{"compound": "Ca3Au2In9", "space_group": "Immm", "method": "DFT (r2SCAN)", "CIE 1976 lightness": 85, "a*": 0.00, "CIE 1976 b* coordinate": -1, "C*": 1}
{"compound": "tetragonal Co₂RuGa₄ intermetallic", "space_group": "I4/mmm", "method": "DFT (r2SCAN)", "volume per atom [A^3/atom]": 13.7}